{"formula": "nickel dioxide (NiO2)", "sg": "Pnma", "case": "gap: G0W0, wavelength: 365, period: 100, width: 30, height: 150", "xc": "Meep, on r²SCAN with the gap of G₀W₀@r²SCAN", "wire-grid extinction ratio at 365 nm [dB]": 40.1, "wire-grid transmittance at 365 nm [%]": 63}
{"formula": "NaBaBr3", "sg": "Pnma", "case": "(101) surface plane", "xc": "r²SCAN", "surface energy [J/m2]": 0.25}
{"formula": "LiAuAl2", "sg": "Fm-3m", "xc": "r²SCAN", "magnetic moment [μB/atom]": 0.00}
{"formula": "CaAlSi4", "sg": "R-3m", "xc": "r²SCAN", "bulk modulus [GPa]": 72}